Computed values

With DFT-PBEsol, we obtain for the band of the Si-O stretch of OH bonded to Si (mixed with the bend of OH bonded to Si; motion of the slab's own bonds; the lower in wavenumber of 2 such; 7 modes per cell) on Q³ α-cristobalite SiO$_{2}$(101) surface (4.9 SiOH nm⁻²) (simulation cell of 1.6 nm²) an average length of the bonds undergoing the stretching vibration of 1.642 Å.
Calculations on a Co-for-In substitution in indium gallium zinc oxide in R3m (single-mode relaxation time approximation, ordered lattice, neutral defects, n$_{def}$ = 1e20 cm⁻³, T = 300 K) with PBEsol (partly with r2SCAN force constants) + T-matrix and Boltzmann transport (remark: the same calculation in r2SCAN missed its lab check; the real, disordered material conducts heat much less well) yield a phonon frequency at 50% cumulative lattice thermal conductivity of 1.6 THz and a MFP below which phonons contribute 50% of the lattice thermal conductivity of 220 nm.
With DFT-HSE06, we obtain for β-Ni3Sb in Fm-3m (r2SCAN structure) (remark: the lattice has imaginary phonons at 295 K in one or more functionals) a resistivity–mean free path product, constant-λ approximation of 6.74 ×10⁻¹⁶ Ω m².
Calculations on As on Zr's site in monoclinic ZrO2 in P21/c (charge -1, atom: O with 1 As at 1.86 Å and 2 Zr at 2.13 to 2.14 Å, 1.9 Å from the defect) with r2SCAN ΔSCF (remark: such values missed their lab check) yield an oxygen 1s core-electron binding energy minus its value at the same site in the defect-free lattice of 0.47 eV, an O 1s BE shift referenced to the mean over O sites in the pristine host of 0.24 eV, an initial-state contribution to the O 1s core-level shift relative to the same site in the perfect crystal of 0.49 eV and a final-state term of the O 1s CLS (referenced to the equivalent site in the defect-free bulk) of -0.02 eV.
Calculations on gaseous ZrCl3(OAc) (name: (acetato)trichlorozirconium) with binary-encounter-Bethe (BEB) theory on Hartree-Fock orbitals with an ωB97M-V threshold (remark: not checked against measurements; Hartree-Fock's electronic state may differ from DFT's) yield a 12 eV total electron ionisation (EI) cross-section of 0.0747 Å², a 15 eV total electron ionisation (EI) cross-section of 1.42 Å², a 20 eV total electron ionisation (EI) cross-section of 5.48 Å², a 30 eV total electron ionisation (EI) cross-section of 11.5 Å², a 50 eV total electron ionisation (EI) cross-section of 16.9 Å² and a 70 eV total electron ionisation (EI) cross-section of 18.3 Å².
With DFT-r2SCAN, we obtain for Mn at the Σ3 (112)[1-10] symmetric tilt grain boundary in fcc Ir (substituting for Ir 0.5 Å from the boundary plane, one solute atom per 0.72 nm²) (remark: this method missed its lab check) a segregation energy from substitutional solution in bulk iridium (negative when the solute is bound) of 0.11 eV.
Calculations on the aqueous oxidation of the Si-Si bond of SiH2(OH)-SiH2CH3 (a cluster model of carbon-doped silicon) by HO2⁻ (3 further explicit waters, etchant at 1 mol/L, multistep oxidation) with PBE0-D3(BJ)/SMD//B3LYP-D4 (remark: this method missed its lab check) yield an activation free energy at 25 °C (largest rise from the reactants or any earlier minimum) of 38.2 kJ mol⁻¹ and a log10 of the per-bond transition state theory rate in s⁻¹ at 25 °C in 1 M etchant of 6.1.
Calculations on a slab model of the tetragonal HfO$_{2}$ (101) surface (P42/nmc, free-standing, 6 cation layers) (top and bottom surfaces each with 2 H$_{2}$O added per 45 Å², Miller indices of the 3.6 × 3.6 × 5.2 Å cell) with LDA on r2SCAN+rVV10 geometries (remark: the same calculation in r2SCAN+rVV10 missed its lab check) yield a surface energy σ (mean of both faces, relative to the crystal and free H2O at 0 K) of 0.14 J m⁻² and an energy of adsorption on the initially bare film, per H$_{2}$O (negative when energetically favoured) of -1.865 eV.
Calculations on the gas-phase reaction AlEt3 + H2S → AlEt2(SH) + C2H6 with PBE0-D3(BJ) yield a magnitude of the imaginary frequency at the transition state of 833 cm-1, a d$_{TS}$(S-H), breaking bond of 1.539 Å, a d$_{TS}$(Al-C), breaking bond of 2.090 Å, a C···H separation in the TS structure for the nascent bond of 1.624 Å and an Al···S separation in the TS structure for the nascent bond of 2.468 Å.
With r2SCAN+rVV10, we obtain for a Si₃≡C• centre near the nitrided SiO$_{2}$/4H-SiC interfaces on the polar faces (0.9 Å into the 4H-SiC from interface 2, the C face, (000-1), of 4H-SiC against nitrided SiO2, total charge 0, reaction: C• + H2 → C-H + H) (remark: one path at one site in one model; the same calculation in HSE06 missed its lab check) an activation barrier in the forward direction of 0.12 eV, a reverse reaction barrier of 0.08 eV and a reaction energy, ΔE of 0.04 eV.
Calculations on gaseous GeCl(NH2)3 (name: triaminochlorogermane) with ωB97M-V//ωB97X-D3(BJ) yield a contribution of nitrogen 2p atomic orbitals to the molecular orbital that loses an electron on vertical ionization of 80 %, a contribution of chlorine 3p atomic orbitals to the molecular orbital that loses an electron on vertical ionization of 16 % and an rms radius of the hole orbital for vertical ionization of 2.1 Å.
With r2SCAN+rVV10, we obtain for a 5-atom Ni cluster on hydroxylated α-Al2O3(0001), with 15.3 bridging OH per nm² (lowest heaped or upright form) a shortest Ni-Ni distance in the cluster of 2.24 Å, a d$_{min}$(O_surf) of 1.94 Å, a Bader net charge on the supported cluster (positive = electron-deficient) of -0.01 e, a net spin magnetization of the cluster by Hirshfeld partitioning of 5.7 μ_B and an adhesion energy of the cluster to the support, without cluster relaxation energy (positive = attractive) of 2.78 eV.
Calculations on the reactant complex of the gas-phase protolysis TiCl4 + (CH3)2NNH2 → Ti(CH3N(CH3)NH)Cl3 + HCl (singlet) with ωB97X-D3(BJ) yield a S − S(separated reactants) at 298 K and 1 bar of -179.5 J/(mol K) and a sum of Hirshfeld atomic charges Σq over the fragment from reactant 1 of -0.20 e.
With r2SCAN+rVV10, we obtain for the etch step *MoOF + *F → MoOF2(g) (the Mo is an adatom, and takes F from the terrace) on F-covered Mo(110) (3.6 F atoms per nm² on the terrace) (cell area 1.12 nm²) a ΔZPE‡ of -0.01 eV.
With rev-vdW-DF2, we obtain for CCCCC(ads) → CCC(ads) + C2(ads) on Mo$_{3}$Si(110) with Si termination (remark: this method missed its lab check; the barrier may be far too high, as the path may not begin at the reactant's lowest pose) an activation barrier relative to the adsorbed reactant of 1.50 eV.
With DFT-r2SCAN, we obtain for Mg replacing Ta at the coherent twin interface with (112) twin plane in tantalum metal in Im$\bar{3}$m (after shear displacement parallel to the boundary plane, starting from the ideal structure) a Bader charge of Mg at the site nearest the fault plane of 1.53 e, a nearest-neighbour distance of Mg at the site closest to the fault plane of 2.893 Å, a Bader charge of Mg far from the fault of 1.53 e, a d$_{NN}$(Mg) far from the fault of 2.924 Å and a relaxation volume far from the fault of 1.4 Å³.
Calculations on an In atom (bonded to 6 O; 3.39 Å from the defect) at interstitial H (charge -1; as H on metal; nearest metals In at 1.8 Å, In at 2.0 Å, In at 2.8 Å, In at 3.0 Å and In at 3.4 Å) in amorphous multicomponent oxide with In, Ga and Zn cations in a mole ratio of 3:1:2 with DFT-r2SCAN (remark: not checked against measurements; a learned potential made the glass; usually not the lowest form at this charge; includes a lasting rearrangement of the glass; without the cell's charged background, about 0.2 eV higher per unit of positive charge; with the core hole its sign may differ) yield an initial-state In 1s binding energy relative to the average for indium in the defect-free film of -0.09 eV and an In 1s binding energy shift without final-state effects, relative to the same atom in the absence of the defect of 0.03 eV.
With B3LYP-D4/C-PCM, we obtain for the first transition state for Si–O bond cleavage in Si(OH)$_{2}$F-OSiH$_{3}$ (SiO$_{2}$ cluster model) by HF in water (3 further explicit waters, etchant at 1 mol/L, associative path; at this point: Si-F forms and 2 H transfers) an internuclear distance of the scissile Si–O bond to the leaving group of 1.626 Å, an imag. freq. (abs. value) of 191 cm-1, a forming Si–F bond distance of 2.235 Å and a ∠(incoming group···central atom–leaving group) of 84 deg.
Calculations on the etch step (*N)2(*NH)SiF + CHF3(g) → (*N)2SiF2 + *NH(CHF2) (CHF3 breaking the Si-N back bond (to *NH)) on β-Si$_{3}$N$_{4}$(0001) with surface densities of 6.0 NH$_{2}$/nm² and 6.0 NH/nm² (cell area 1.50 nm²) with transition-state theory on HSE06-D3(BJ)//r2SCAN+rVV10 with a ωB97M-V cluster correction (remark: r2SCAN+rVV10 missed its lab check on barriers) yield a base-10 logarithm of the forward rate per unoccupied site in s⁻¹, from the gas at 1 Torr, 25 °C of -75.5, a base-10 logarithm of the forward rate per unoccupied site in s⁻¹, from the gas at 1 Torr, 250 °C of -42.9, a base-10 logarithm of the forward rate per unoccupied site in s⁻¹, from the gas at 1 Torr, 600 °C of -25.4, a log10 of the surface reaction rate constant in s⁻¹ at 25 °C, from the adsorbed state of -69.6, a log10 of the surface reaction rate constant in s⁻¹ at 250 °C, from the adsorbed state of -35.1 and a log10 of the surface reaction rate constant in s⁻¹ at 600 °C, from the adsorbed state of -16.8.
With r2SCAN+rVV10, we obtain for monoclinic (P21/c) HfO2 with Sc on 12.5% of the cation sites and Ta on 12.5% of the cation sites (stress-free, one quasi-random Hf24Sc4Ta4O64 cell) (remark: not checked against measurements) a shortest edge length of the pseudo-cubic unit cell of 5.067 Å, an intermediate edge length of the pseudocubic cell of 5.162 Å and a longest pseudocubic lattice parameter of 5.238 Å.
With r2SCAN-D4//ωB97X-D3(BJ), we obtain for the gas-phase ion-pair formation e⁻ + Ir(hfac)(C2H4) → Ir(hfac)⁻ + C2H4⁺ + e⁻ (hfac: hexafluoroacetylacetonato) (remark: not checked against measurements) a thermodynamic threshold energy at 0 K of 10.89 eV.
Calculations on a free-standing [0001] NW (diameter 0.64 nm) of ruthenium metal in P6$_{3}$/mmc (10 atoms in one repeat length) with DFT-r2SCAN (remark: magnetic here, unlike the bulk, perhaps spuriously) yield an average change in bond distances from the unrelaxed bulk cut to the optimized geometry of -3.0 % and a maximum transverse internuclear separation d$_{max}$ in the wire of 5.5 Å.
Calculations on an I atom (bonded to Si; one of 2 alike) of intact adsorbed SiI4 on bare RuAl(110) (coverage 1.00 per nm²) with r2SCAN on r2SCAN+rVV10 geometries (remark: at best metastable, as a reacted form is lower) yield a net Bader charge of the iodine atom in the ground state of -0.48 e.
With transition-state theory on optB88-vdW//r2SCAN+rVV10 (no better than guessing on published processes), we obtain for the initial uptake of HfCl4 after the inhibitor pyrrole (100 Pa; a full layer wherever it stays) on bare Cu(111) surface relative to amorphous HfO$_{2}$ with 6.7 OH nm⁻² (partial pressure of the precursor: 10 Pa) (remark: r2SCAN+rVV10 missed its lab check on sticking probabilities; first steps on ideal surfaces, not a film's selectivity; one patch of a glass that a learned potential made; the limits are for a further step that takes 1 s or no time; this approach missed its lab check on selectivity; uptake on Cu(111) is rough; uptake on HfO2 is rough) a lower limit of the common logarithm of the Cu(111)-to-HfO$_{2}$ uptake-rate ratio at 150 °C of -8.1 and an upper estimate of log10 of the uptake rate on Cu(111) relative to HfO$_{2}$ at 150 °C of 0.0.
With B2GP-PLYP-D3(BJ)//ωB97X-D3(BJ), we obtain for the gas-phase dissociative ionization e⁻ + EtCOMe → CH3CO⁺ + C2H5 + 2 e⁻ (parent molecule: 2-butanone) (remark: this method's mean absolute error is over its lab check's limit) a thermodynamic threshold energy at 0 K of 10.34 eV.
Calculations on a Si-for-Sc substitution in cubic scandium(III) oxide (24d Wyckoff site, 6-fold oxygen coordination, average distance 2.12 Å, chemical potentials equal to those of the pure elements) with rev-vdW-DF2 with HSE06 band edges (remark: not checked against measurements) yield a formation energy ΔE$_{f}$ with the Fermi level at the center of the bandgap of 3.32 eV and a preferred defect charge q with the electron chemical potential at mid-gap of 1 e.
Calculations on Gd-doped polar orthorhombic Hf$_{0.5}$Zr$_{0.5}$O$_{2}$ (Pca2₁) with Gd on 6.25% of cation sites and charge-compensating vacancies on 1.56% of O sites (ε = +3% (biaxial), (111) film, Hf$_{15}$Zr$_{15}$Gd$_{2}$O$_{63}$ SQS supercell, uniform P reversal along the tetragonal-mediated path) with DFT (LDA) (remark: the same calculation in r2SCAN+rVV10 missed its lab check; real films switch at far lower fields) yield an E$_{c}$,int from the path's maximum slope, forward direction of 11.3 MV/cm and an intrinsic E$_{c}$ from the steepest slope of the path (backward) of 3.6 MV/cm.
With DFT-r2SCAN, we obtain for a freestanding (100) thin film (t = 1.29 nm) of nickel monoaluminide in Pm$\bar{3}$m (thickness 9 atomic layers, two Al-terminated surfaces, plus an ordered top-side N adlayer, areal density 6.1 at./nm²) a DOS at E$_{F}$ per conductor atom of 0.476 states/(eV atom).
Calculations on a Mg-for-Nb substitution in ferroelectric LN (under the most favourable growth conditions for the dopant, Δμ_Mg = -4.92 eV and Δμ_Nb = -7.72 eV relative to the elemental phases) with r2SCAN with HSE06 band edges (remark: not checked against measurements) yield a charge-state +2 formation energy (E$_{F}$ at the VB maximum) of 1.57 eV, a charge-state +1 formation energy (E$_{F}$ at the VB maximum) of 2.62 eV, a charge-state 0 formation energy (E$_{F}$ at the VB maximum) of 4.44 eV, a charge-state -1 formation energy (E$_{F}$ at the VB maximum) of 6.59 eV, a charge-state -2 formation energy (E$_{F}$ at the VB maximum) of 8.05 eV and a charge-state -3 formation energy (E$_{F}$ at the VB maximum) of 9.54 eV.
With LAK + Landauer transport, we obtain for the fcc Cu Σ9 (221)[1$\bar{1}$0] symmetrical tilt grain boundary containing C (interstitial solute, N/A = 5.21 nm⁻²) (remark: the same calculation in r2SCAN missed its lab check on pure metals' clean boundaries) an excess specific resistance relative to the clean boundary of 0.276 fΩ m², a specific resistance of 0.529 fΩ m², an average reflection probability R of 37.6 % and a Landauer conductance per unit area of 0.7096 ×10¹⁵ S/m².
Calculations on WCl* + H* -> W* + HCl* on tungsten(110) with harmonic transition-state theory on r2SCAN+rVV10//rev-vdW-DF2 (remark: the same calculation in rev-vdW-DF2 missed its lab check on barriers; only an estimate, as no saddle converged) yield a lg(k$_{f}$/s⁻¹) at 200 °C, site-normalised, unit coverages of -13.8, a lg(k$_{f}$/s⁻¹) at 300 °C, site-normalised, unit coverages of -8.8, a lg(k$_{f}$/s⁻¹) at 400 °C, site-normalised, unit coverages of -5.2 and a log₁₀(k_−1/s⁻¹), reverse step, per site with θ = 1 for each reacting adsorbate, T = 300 °C of 13.1.
With HSE06 on r2SCAN geometries, we obtain for an O atom (bonded to 2 In and 1 Ga; 2.37 Å from the defect) at interstitial H (charge -1; as a hydroxyl; nearest metals Zn at 2.5 Å, Ga at 2.5 Å, In at 2.7 Å, In at 2.8 Å and Ga at 3.0 Å) in amorphous multicomponent oxide with In, Ga and Zn cations in a mole ratio of 3:2:1 (remark: such values missed their lab check; a learned potential made the glass; metals trap two of the electrons, and in HSE06 such forms are almost never as stable as charge +1) a C_Q(¹⁷O) of 5.48 MHz.